compound, space group, experiment, method, result
Pd7In3, C2/m, -, DFT-r2SCAN, magnetic moment 0.00 μB per atom
Ca₄ZrN₄, #2, -, "derived from HSE06, and from the study of doping limits (r2SCAN, against HSE06's band edges)", span between the two doping limits 1.77 eV
Hf6IrN4, Cmcm, -, DFT-HSE06, calculated band gap 0.00 eV
NiO, #225, formation enthalpy -57.5 kcal/mol (298 K), r2SCANh, formation energy -1.48 eV per atom